## pristine Cu(111), reaction Hf(OtBu)4 → Hf(OtBu)3* + OtBu* (Hf(OtBu)4 = tetrakis(tert-butoxo)hafnium) at a full inhibitor layer of aniline (bound by aniline → C6H6N* + ½ H2; 5.4 per nm²), less one molecule per cell,, 1.48 nm² surface unit cell, gas-phase pressure of 10 Pa
transition-state theory on rev-vdW-DF2//r2SCAN+rVV10 results
remark: not checked against measurements; a surface atom is drawn up, over an unknown barrier; from a constrained structure, not a true saddle; the final products' energy is unknown; the inhibitors move aside, over an unknown barrier; with estimated vibrations
base-10 logarithm of the per-site net rate in s⁻¹ at 150 °C, assuming no competing reactions: -45.0
base-10 logarithm of the per-site net rate in s⁻¹ at 250 °C, assuming no competing reactions: -37.3
base-10 logarithm of the per-site net rate in s⁻¹ at 350 °C, assuming no competing reactions: -32.0

## bare Mo(110), reaction MoO2Br2 → MoO2Br* + Br* at a full inhibitor layer of acetic acid (bound by AcOH → C2H3O* + O* + ½ H2; 3.9 per nm²), 1.54 nm² cell
rev-vdW-DF2//r2SCAN+rVV10 results
remark: not checked against measurements; an unconfirmed saddle
transition-state energy relative to the separated reactants: -1.57 eV
ΔE‡ (from the adsorbed state): 0.15 eV

## ZnTe (F-43m), Ge on Te's site
DD-RSH-CAM results
d_min(Ge–Zn), q = +1: 2.46 Å
Ge off-site displacement, q = +1: 0.53 Å
d_min(Ge–Zn), q = 0: 2.42 Å
Ge off-site displacement, q = 0: 0.29 Å
d_min(Ge–Zn), q = -1: 2.39 Å
Ge off-site displacement, q = -1: 0.11 Å

## amorphous 2:1:1 indium-gallium-zinc oxide, O atom (bonded to 2 In and 2 Zn; 3.93 Å from the defect) at an O vacancy holding one H (charge -1; as H on metal; the missing O was bonded to 2 In and 1 Ga; nearest metals In at 1.9 Å, Ga at 2.1 Å, In at 2.3 Å, Zn at 2.7 Å and Zn at 3.2 Å)
LAK on r2SCAN geometries results
remark: such values missed their lab check; a learned potential made the glass; it may ionize in a larger cell; metals trap two of the electrons, and in HSE06 such forms are almost never as stable as charge +1
¹⁷O quadrupole coupling constant (C_Q): -3.64 MHz

## protolytic cleavage of a ligand from Al(CH3)3 by CH3CH(CH3)OH yielding Al(CH3CH(CH3)O)(CH3)2 and CH4 in the gas phase
transition-state theory with Eckart tunneling on ωB97M-V//ωB97X-D3(BJ) results
remark: this method missed its lab check on rates; overstated, as the saddle lies below the reactants
log10 of the per-collision reaction probability at 100 °C in the high-pressure limit: -3.0
log10 of the per-collision reaction probability at 200 °C in the high-pressure limit: -3.6
log10 of the per-collision reaction probability at 300 °C in the high-pressure limit: -4.0
log10 of the per-collision reaction probability at 400 °C in the high-pressure limit: -4.2

## aqueous hydrolysis of the Si-N bond of Si(OSiH3)3-NHSiH3 (SiON cluster model) assisted by H3PO4, 3 added explicit waters, c(etchant) = 1 mol/L, along the associative path
r2SCAN-D4/SMD//B3LYP-D4 results
remark: this method missed its lab check
G_rel of the reactant complex (RC) at 25 °C, with the infinitely separated reactants set to zero: 24.6 kJ/mol
ΔG of TS1 for Si-O bond formation at 25 °C with respect to the separate reactants: 64.6 kJ/mol
Gibbs energy change from the separated reactants to the first intermediate (adduct) at 25 °C: 43.8 kJ/mol
Gibbs free energy of the second transition state (H transfer) relative to the separated reactants at 25 °C: 44.2 kJ/mol
ΔG of the second intermediate vs. separated reactants (adduct, 25 °C): 17.8 kJ/mol
G_rel of the 3rd TS (Si-N bond-breaking step, T = 25 °C, zero at isolated reactants): 26.8 kJ/mol

## surface reaction SiI3N(C(CH3)(NCH3))(CH3)(ads) → SiI2N(C(CH3)(NCH3))(CH3)(ads) + I(ads) on RhSi(011) (MnP structure, Si termination, b < a < c)
harmonic transition-state theory on r2SCAN+rVV10//rev-vdW-DF2 results
remark: the same calculation in rev-vdW-DF2 missed its lab check on barriers
log₁₀(k_−1/s⁻¹), reverse step, per site with θ = 1 for each reacting adsorbate, T = 300 °C: -7.1
log10 of the reaction probability per gas-surface collision at 300 °C: 0.0

## fluorinated monoclinic HfO2(001), with 7.6 bridging F per nm², recoil ejection of O from the surface, kick along the outward normal to the O atom, which has 3 O-Hf bonds to the surface and lies 1.71 Å below the highest atom, 1.06 nm² cell at 0 K
r2SCAN molecular dynamics results
remark: not checked against measurements
energy threshold for recoil-induced ejection (E_thr): 11.8 eV
threshold recoil energy divided by the unrelaxed removal energy: 1.19